compound & symmetry & system & functional & result \\
\hline
Mg2PdZn & P4/mmm & +1% uniaxial strain along [001], other dimensions held & revPBE & min. optical phonon freq. at Γ (imag. as negative) 100.8 cm-1 \\
V13Cu3 & P4/mmm & - & MACE-MPA-0 (machine-learned potential) & min. optical phonon freq. at Γ (imag. as negative) 51.04 cm-1 \\
alpha-SnO & - & - & revPBE+D3(BJ) & min. optical phonon freq. at Γ (imag. as negative) 105.8 cm-1 \\
YPtBi & F-43m & +1.6% uniaxial strain along [001] & PBEsol & min. optical phonon freq. at Γ (imag. as negative) 112.7 cm-1 \\
Fe5Co2 & C2/m & - & EAM (force field) & min. optical phonon freq. at Γ (imag. as negative) 145.7 cm-1 \\
Sn2CO6 & C2 & - & PBEsol & min. optical phonon freq. at Γ (imag. as negative) 75.09 cm-1 \\
NaCsTe & P4/nmm & - & LDA & min. optical phonon freq. at Γ (imag. as negative) -67.02 cm-1 \\
HfSnSSe3 & P3m1 & - & PET-OMat-S+D3(BJ) (machine-learned potential) & min. optical phonon freq. at Γ (imag. as negative) 26.76 cm-1 \\
HfSSe & P3m1 & -4.5% strain along the [0001] axis, no transverse cell relaxation & PBE+D3(BJ) & min. optical phonon freq. at Γ (imag. as negative) 115.5 cm-1 \\
CoPd3GeSi3 & Pm & - & PET-OMat-S (machine-learned potential) & min. optical phonon freq. at Γ (imag. as negative) 92.08 cm-1 \\
Au2In6Pb & P-3m1 & - & SevenNet-0 (machine-learned potential) & min. optical phonon freq. at Γ (imag. as negative) 11.11 cm-1 \\
ZrCu2Ag & Fm-3m & - & MACE-MPA-0 (machine-learned potential) & min. optical phonon freq. at Γ (imag. as negative) 125.3 cm-1 \\
half-Heusler LaPtBi & - & - & PBE & min. optical phonon freq. at Γ (imag. as negative) 87.14 cm-1 \\
GeSn5N8 & F-43m & - & PET-OMAD-S (machine-learned potential) & min. optical phonon freq. at Γ (imag. as negative) 94.37 cm-1 \\
HfZrS4 & P-3m1 & +1.5% biaxial strain in the (0001) plane & PBE+D3(BJ) & min. optical phonon freq. at Γ (imag. as negative) 28.72 cm-1; ⟨ε∞⟩ 9.146; long-wavelength refractive index n∞ averaged over polarisation directions 3.024 \\
BiF5 & I4/m & - & PBE+D3(BJ) & min. optical phonon freq. at Γ (imag. as negative) 88.39 cm-1; ⟨ε∞⟩ 2.580; long-wavelength refractive index n∞ averaged over polarisation directions 1.606; double refraction (ne − no) 0.060 \\
1T-TaSe2 & - & +1% (0001) biaxial strain & optB88-vdW & min. optical phonon freq. at Γ (imag. as negative) 127.0 cm-1 \\
Pb2TiSnO6 & I4mm & - & PBEsol & min. optical phonon freq. at Γ (imag. as negative) -68.86 cm-1; ⟨ε∞⟩ 6.838; long-wavelength refractive index n∞ averaged over polarisation directions 2.615; double refraction (ne − no) -0.037 \\
MgScTe2I & I-4m2 & - & PET-MAD-S 1.6 (machine-learned potential) & min. optical phonon freq. at Γ (imag. as negative) -78.78 cm-1 \\
MgZn3S4 & P3m1 & +3% biaxial strain in the (0001) plane & PBEsol & min. optical phonon freq. at Γ (imag. as negative) 52.32 cm-1 \\
TiMoN2 & R-3m & - & PET-OMAD-S (machine-learned potential) & min. optical phonon freq. at Γ (imag. as negative) -72.68 cm-1 \\
Li2CS3 & P63/mcm & - & AM05 & min. optical phonon freq. at Γ (imag. as negative) 51.57 cm-1 \\
ScInN2 & R-3m & (10-10) biaxial strain, ε∥ = +3%, ε⊥ = 0 & PBEsol & min. optical phonon freq. at Γ (imag. as negative) 96.74 cm-1 \\
Sc2GaN3 & Immm & using the Sc2InN3 cell parameters & MACE-MPA-0 (machine-learned potential) & min. optical phonon freq. at Γ (imag. as negative) -91.93 cm-1 \\